First-principles data

Formula	Space group	System	Theory	Remark	Specific surface energy [J/m2]
orthorhombic CsBaFe4As4	Cmmm, No. 65	(010) slab	r²SCAN	-	0.5
tetragonal ThCo2Ge2	I4/mmm, No. 139	(103) slab	r²SCAN	-	1.3
Y4PbS2	Cmcm	(130) surface	r²SCAN+rVV10	-	0.9
trigonal Ti4VSi3	P-31m, No. 162	(0001) slab	r²SCAN	-	2.1
Co4AlGe3	R3	(01-12) surface	PBEsol	-	1.9
monoclinic Ag5Hg4P8Cl5	C2/m, No. 12	(111) slab	r²SCAN	may be polar	0.6
olivine-type Mg2SiS4	Pnma, No. 62	(011) slab	r²SCAN+rVV10	-	0.8
orthorhombic Ba2SnTe3	Pnma, No. 62	(100) slab	r²SCAN+rVV10	-	0.4